Task: estimate the DFT (r2SCAN) result for La2Zn2Al [Cmmm].
Answer: electronic DOS at the Fermi energy 0.94 per eV per atom

Q: What does r2SCAN+rVV10 give for K₄TlPu₃Se₈ [R3̄m]?
A: The electronic DOS at the Fermi energy is 0.98 per eV per atom.

Task: estimate the DFT (r2SCAN) result for Sc₃CoAl₅ [Amm2].
Answer: electronic DOS at the Fermi energy 0.46 per eV per atom

Q: What does DFT (r2SCAN) give for NbNiCu [Imm2]?
A: The electronic DOS at the Fermi energy is 0.53 per eV per atom.